| Compound | Space group | Theory | N(E_F) [per eV per atom] |
|---|---|---|---|
| orthorhombic Ti8CoGa2 intermetallic | Immm, #71 | DFT (r2SCAN) | 0.59 |
| orthorhombic La3YAl2 intermetallic | Pmc2_1, #26 | DFT (r2SCAN) | 0.96 |
| tetragonal calcium scandium platinum arsenide (Ca2ScPt7As3) | I-4m2, #119 | DFT (r2SCAN) | 0.30 |
| Ti4Co5Ni | P4/mmm | DFT (r2SCAN) | 0.51 |
| Ca2Pd4GaSi3 | P-4m2 | DFT (r2SCAN) | 0.46 |
| tetragonal Mg2Ag2Bi intermetallic | P4/mbm, #127 | DFT (r2SCAN) | 0.44 |
| orthorhombic nickel palladium arsenide (Ni2PdAs) | Cmcm, #63 | DFT (r2SCAN) | 0.47 |
| Cs3CaV2O8 | C2/m | DFT (r2SCAN) | 0.43 |
| orthorhombic LaNi5Ga2 intermetallic | Immm, #71 | DFT (r2SCAN) | 0.53 |
| monoclinic barium rhodium germanide (BaRh2Ge2) | P2_1/c, #14 | DFT (r2SCAN) | 0.35 |
| Ti2PS2 | R-3m | r2SCAN+rVV10 | 0.48 |
| orthorhombic CrIr2 intermetallic | Pnma, #62 | DFT (r2SCAN) | 0.42 |
| orthorhombic C2OSc6 | Pnnm, #58 | DFT (r2SCAN) | 0.53 |
| tetragonal lanthanum rhodium iridium boride (LaRh2IrB) | P4/mmm, #123 | DFT (r2SCAN) | 0.61 |
| tetragonal Ag8Zn intermetallic | I4/mmm, #139 | DFT (r2SCAN) | 0.26 |
| rhombohedral Mo2CrFe3 intermetallic | R-3m, #166 | DFT (r2SCAN) | 1.17 |